DFT results

Crystal  Space group  Method  B<sub>0</sub> [GPa]  experiment
double perovskite WZnBa<sub>2</sub>O<sub>6</sub>  -  DFT-r2SCAN  142  -
orthorhombic RhCa<sub>5</sub>  #62  DFT-r2SCAN  24  -
tetragonal IrNi<sub>2</sub>  #139  DFT-r2SCAN  248  -
ZnTi<sub>2</sub>C MAX phase  -  DFT-r2SCAN  133  -
orthorhombic Na<sub>2</sub>SiO<sub>3</sub>  #36  r2SCAN+rVV10  71  -
triclinic Ni<sub>7</sub>Co<sub>4</sub>Fe  #2  DFT-r2SCAN  215  -
orthorhombic AlZr<sub>4</sub>N<sub>2</sub>  #63  DFT-PBEsol  171  -
tetragonal Sc<sub>2</sub>Ba<sub>2</sub>Ge<sub>2</sub>O  #139  r2SCAN+rVV10  45  -
trigonal MgGeTeO<sub>6</sub>  #149  DFT-r2SCAN  138  -
Y2Ta3Ge4  P21/c  DFT-r2SCAN  145  -
orthorhombic PdLaGe<sub>2</sub>  #63  DFT-r2SCAN  97  -
orthorhombic InAuBa<sub>3</sub>  #69  DFT-r2SCAN  25  -
Sc3RhO6  R-3  DFT-r2SCAN  194  -
orthorhombic Zr<sub>3</sub>SiO  #63  DFT-PBEsol  167  -
cubic InHo  #221  DFT-r2SCAN  64  -
Gd2OSeF2  P63/m  DFT-r2SCAN  93  -
hexagonal Pt<sub>3</sub>Pd<sub>2</sub>La  #191  DFT-r2SCAN  175  -
monoclinic NbCoLaCaO<sub>6</sub>  #7  r2SCAN+U  158  -
rock-salt TiC  #225  DFT-r2SCAN  264  bulk modulus = 242 GPa (rock-salt)
orthorhombic Mo<sub>3</sub>Nd<sub>2</sub>O<sub>12</sub>  #60  DFT-r2SCAN  31  -
IrAl31Bi16Sb16  C2  r2SCAN+rVV10  52  -
orthorhombic Fe<sub>3</sub>B<sub>2</sub>  #65  DFT-r2SCAN  214  -
trigonal NiScLaP<sub>2</sub>  #164  DFT-r2SCAN  111  -
β′-MoO<sub>3</sub>  -  r2SCAN+U  35  -
SrAu2SiSe4  I222  r2SCAN+rVV10  34  -
orthorhombic Sc<sub>3</sub>As<sub>2</sub>  #62  DFT-r2SCAN  91  -
orthorhombic SnAg<sub>2</sub>SeS<sub>2</sub>  #36  r2SCAN+rVV10  53  -
W3O8  Cmmm  DFT-r2SCAN  293  -
Cu2CoO4  Fd-3m  r2SCAN+U+rVV10  190  -
cubic RhH  #225  DFT-r2SCAN  242  -
monoclinic PdNb<sub>2</sub>Te<sub>6</sub>  #12  r2SCAN+rVV10  33  -
Pd15VSe32  P-1  DFT-r2SCAN  54  -